Calculated properties

SCAN predicts that a freestanding sheet of As₂Sb₂S₃Te₃ has an ionization energy of 4.93 eV.
LDA gives a freestanding sheet of Hf₃Se₅Te (-1.6% uniaxial strain along the shortest lattice vector) an ionization energy of 5.41 eV.
HSE06 predicts that a sheet of Sn2S2SeTe (remark: doubtful: the step to a band edge, which was taken from another method's bands, may not hold here) has an ionization energy of 5.32 eV.
HSE06 predicts that a sheet of SnGeS2Se2 (remark: doubtful) has an ionization energy of 6.73 eV.